DFT results

[r2SCAN ΔSCF on r2SCAN+rVV10 geometries] bare TiN(100), surface Ti atom (bonded to 5 N, and to Br of the adsorbate; level with the adsorbate-free surface's top heavy atom; one of 4 alike) beside intact adsorbed TiBr4, coverage 0.86 per nm² (remark: its lab check passed, but had no case like this): Ti 2p3/2 CLS relative to the substrate component = 0.13 eV, Ti 2p3/2 CLS in the initial-state approximation, relative to the substrate peak = 0.18 eV, final-state (screening) contribution to the Ti 2p3/2 binding energy shift from the substrate line = -0.05 eV
[r2SCAN ΔSCF on r2SCAN+rVV10 geometries] 0.25 ML O(fcc)/Ir(111)-(2×2), Ti atom (in Br3Ti; bonded to 3 Br, and to 2 O of the surface) of reacted TiBr4 (split into Br3Ti (on Ir and O) and Br (on Ir)), adsorbed at an areal density of 0.98/nm² (remark: not checked against measurements; other products may be lower; less sure for a transition metal in a compound): shift in Ti 2p3/2 core ionisation energy (binding energy plus adsorbate-free surface work function) relative to titanium attached to 4 Br in TiBr4 gas = -3.08 eV, initial-state Ti 2p3/2 binding energy shift (vs. Ti bound to 4 Br in gaseous TiBr4, work function of the adsorbate-free surface added) = -0.53 eV, final-state (FS) term of the Ti 2p3/2 CLS (ref. Ti bound to 4 Br in TiBr4 gas, adsorbate-free surface WF added) = -2.55 eV